Simulation summary

HSE06 gives CoICl (Pna21) a theoretical band gap of 3.18 eV.
r2SCAN gives Mg5ScY6 (Immm) (remark: metallic, and in good metals electrons carry most of the heat) a ratio of bulk modulus to shear modulus of 1.94, a longitudinal speed of sound of 4.60 km/s, a shear wave velocity of 2.54 km/s, an average sound velocity of 2.83 km/s, a Debye temp. of 278 K and a theoretical minimum κL of 0.58 W/(m K).
r2SCAN gives Pd2YGeSi (P4/nmm) an intraband plasma frequency of 5.13 eV, a √⟨v_F²⟩ of 5.88 ×10⁵ m/s, a ρλ of 11.6 ×10⁻¹⁶ Ω m², a lowest plasma frequency ωp of 4.06 eV, a largest intraband plasma frequency of 5.60 eV and a product of bulk resistivity and mean free path (ρ0λ) along the optimal axis of 9.92 ×10⁻¹⁶ Ω m².
r2SCAN gives Ga3RhY2 (Cm) a spectral width of the hyperbolic regime of 0.00 eV and an average interband contribution to Im(ε) in the 800–2500 nm range of 34.
r2SCAN+rVV10 shifted to the HSE06 gap gives C8H9N3O3 (P21) a principal refractive index at 589 nm (46° from a) of 1.76, a RI at 589 nm (along b) of 1.82 and a refractive index n for 589 nm light polarised at 42° to the c axis of 1.88.
r2SCAN predicts that RhTa2Hf2 (I4/mmm) has a modulus of rigidity (G) of 64.3 GPa, a Young's modulus of 171 GPa, a Poisson coefficient of 0.33, a density of 14.9 g cm⁻³, an inverse volume compressibility of 172 GPa and a universal anisotropy index (5G_V/GR + KV/KR − 6) of 0.14.
r2SCAN gives V2PaK3S6 (C2/m) a mean atomic volume of 22.7 Å^3/atom.
r2SCAN+rVV10 gives RhTe2Br (C2/m) a m* of holes at 14° from the normal to (100) of 0.37 mₑ, a hole effective mass at 14° from the c axis of 0.53 mₑ and a hole eff. mass (b direction) of 0.64 mₑ.
r2SCAN predicts that Cr2Ni9Ga (P4/mmm) has a Cr 3d orbital occupancy per atom of 5.1, a band center ε_3d − EF of occupied Cr states of -2.47 eV, a Ni 3d orbital occupancy per atom of 8.8, a band center ε_3d − EF of occupied Ni states of -2.10 eV, a Ga 4s orbital occupancy per atom of 1.3 and a band center ε_4s − EF of occupied Ga states of -7.59 eV.
r2SCAN gives ordered LaAg2Ga0.5Al1.5 (P-4m2) an absolute value of eQV_zz/h at the gallium nucleus of 15.6 MHz and a highest Ga NQR frequency of 7.82 MHz.
r2SCAN gives ZrGaAcO5 (C2/c) a theoretical band gap of 4.58 eV.
r2SCAN gives Al2Zn2Ag3 (P-1) an elastic constant C11 of 127 GPa, an elastic constant C12 of 83.8 GPa, an elastic constant C13 of 64.9 GPa, an elastic constant C22 of 136 GPa, an elastic constant C23 of 79.2 GPa and an elastic constant C33 of 183 GPa.
r2SCAN+rVV10 predicts that C16H14N2O5 (P-1) has an effective electron mass at 10° to the [101] direction of 4.1 mₑ, an effective electron mass at 20° to the [11−1] direction of 7.0 mₑ and an effective electron mass at 16° to the [1−10] direction of 16 mₑ.
r2SCAN+rVV10 predicts that hexagonal BaZrSe3 (P63/mmc) has a reflection dip wavelength λ_dip of 400 nm and a reflectance R(λ_dip) of 24 %.
r2SCAN gives Ga5Sc4Ca (P4/mmm) a shortest Sc–Ga bond length of 2.88 angstrom and a shortest Ca–Ga bond length of 3.13 angstrom.
r2SCAN+rVV10 gives Y10B2Br15 (P-1) a formation energy of -1.77 eV per atom.
r2SCAN+U gives Li4FePtO6 (C2) a mean atomic volume of 8.9 Å^3/atom.
r2SCAN+U gives K2MnSO4F3 (P21/c) a net magnetization of 0.00 μ_B/atom.
r2SCAN predicts that PtRu (P4/nmm) has an average volume of ruthenium atoms by Bader partitioning of 13.1 Å^3 and an average volume of platinum atoms by Bader partitioning of 15.7 Å^3.
HSE06 gives N6H15Ta2Cl7 (Cmcm) a theoretical minimum direct energy gap of 3.35 eV, a theoretical band gap including spin-orbit coupling of 3.28 eV and a theoretical direct gap Eg,dir with spin-orbit coupling included of 3.29 eV.
r2SCAN gives Al2In2Sr (I4/mmm) a 4d-projected local density of states at the Fermi level per eV per strontium atom of 0.18, a 5s-projected local density of states at the Fermi level per eV per indium atom of 0.044, a 5p-projected local density of states at the Fermi level per eV per indium atom of 0.20 and a 3p-projected local density of states at the Fermi level per eV per aluminum atom of 0.15.
r2SCAN+rVV10 gives Rb5SbS4Br2 (Amm2) a Rb 4p orbital occupancy per atom of 6.0, an occupied Rb 4p band center relative to the valence band maximum of -9.95 eV, a Sb 5s orbital occupancy per atom of 1.3, an occupied Sb 5s band center relative to the valence band maximum of -10.09 eV, a Sb 5p orbital occupancy per atom of 2.5 and a S 3p orbital occupancy per atom of 4.9.
r2SCAN gives ordered CaIr2Sn0.5Ge1.5 (P-4m2) a theoretical band gap including spin-orbit coupling of 0.00 eV.
r2SCAN gives ordered MgTa0.75Nb0.25N2 (R-3m) an absolute value of eQV_zz/h at the niobium nucleus of 21.2 MHz and a highest Nb NQR frequency of 3.53 MHz.
r2SCAN+rVV10 shifted to the HSE06 gap gives CsRbCuAs (Ama2) a theoretical onset energy in excess of the band gap Eg of 0.18 eV, an E_onset (direct absorption, α = 10/μm) of 2.26 eV, a direct absorption coefficient at 589 nm of 3.2 per μm and a η_max of an ideal 0.5 μm thick solar cell (direct transitions only) of 22.8 %.
r2SCAN gives Ga2Co2SrB (P4/mmm) a net magnetization of 0.00 μ_B/atom.
r2SCAN+rVV10 gives InBeNaF4 (P21/m) a shortest Be–F bond length of 1.51 angstrom, a shortest Na–F bond length of 2.25 angstrom and a shortest In–F bond length of 2.46 angstrom.
r2SCAN gives GaNi7B2 (I4/mmm) a σ_abs/V for a small spherical nanoparticle in water at λ = 400–700 nm of 16 μm²/μm³ and a σ_abs/V for a small spherical nanoparticle in water at λ = 700–1350 nm of 4.0 μm²/μm³.
r2SCAN shifted to the HSE06 gap gives LaSF (lanthanum fluoride sulfide) (P63/mmc) an E_onset (direct absorption, α = 1/μm) of 4.21 eV, a theoretical onset energy in excess of the band gap Eg of 0.29 eV, an E_onset (direct absorption, α = 10/μm) of 4.28 eV, a direct absorption coefficient at 589 nm of 0.00 per μm and a η_max of an ideal 0.5 μm thick solar cell (direct transitions only) of 0.0 %.
r2SCAN+U predicts that Ti3FeBi5O15 (P21) has an absolute value of the spin moment μS at the Fe site (SOC included) of 3.93 Bohr magnetons.
r2SCAN+rVV10 gives ReLiNaBr6 (P-31c) an absolute value of the spin moment μS at the Re site (SOC included) of 1.91 Bohr magnetons.
r2SCAN+rVV10 predicts that C18H14N4OS (P21) has a hull distance of 243 meV per atom, a cohesive energy of the solid of 5.18 eV per atom and a density of 1.49 g cm⁻³.